* C2 W1 Zr1 (space group P-6m2), (11-20) surface, 6.2 Å slab: LDA (remark: doubtful: it includes the strain energy of another functional's geometry) surface energy 3.80 J/m2
* LiCu2P2 (space group I4/mmm), (100) surface, 5.8 Å film: PBE surface energy 0.65 J/m2
* Ga3NPAs (space group P3m1), (11-20) surface, 3.7 Å film: PBE mean distance to the nearest neighbour 2.122 Å, distance between the film's outermost nuclei 2.773 Å, shortest distance between two atoms 1.878 Å
* Cd1 K4 O6 Zn3 (space group P1): HSE06 calculated band gap 2.73 eV
* Ti12AlIn3N4 (space group Im-3m): optB88-vdW (remark: doubtful: it includes the strain energy of another functional's geometry) formation energy -0.99 eV/atom
* Si2 W1, slab cut parallel to the (0001) plane, approximately 9 Å thick, with Sn on the outermost Si sites: PBEsol density of states within about 0.2 eV of the Fermi level 0.704 states/eV per atom
* Ge1 Sb2 Se5 Sn1 (space group Cm): r2SCAN volume 28.1 Å³/atom
* Sc6Se3TeS5, sheet: HSE03 (remark: doubtful: it includes the strain energy of another functional's geometry) energy of mixing from Sc2SeTe2 and Sc2SeS2 as such sheets 4.503 meV/atom
* InBAsP (space group Pmn21), (100) surface, 5.5 Å film: PBEsol electron affinity 4.76 eV
* cubic diamond (C): PBE calculated band gap 4.17 eV [expt.: band gap = 5.47 eV (diamond II)]
* Cd2 Hg1 Mg1 Se4 (space group Cm), (010) surface, 6.4 Å slab: PBEsol surface energy 0.36 J/m2
* WMoTe4 (space group Pmmn): r2SCAN (remark: doubtful) hole mass (harmonic mean over directions) 0.589 m_e